Calculated properties

compound; case; method; closest C···Ru contact, C of the molecule to Ru of the surface [Å]; Δz of the precursor's Ru from the undisturbed layer's top heavy atom, positive above it [Å]; net QTAIM (Bader) charge of the adsorbed species [e]
bare Ru(0001) surface; "bis(acetylacetonato)dicarbonylruthenium adsorbed on a full inhibitor layer of aniline (bound by aniline → C6H6N* + ½ H2; 1.9 per nm²), A = 1.57 nm² per cell"; r²SCAN+rVV10; 1.92; 0.4; -1.40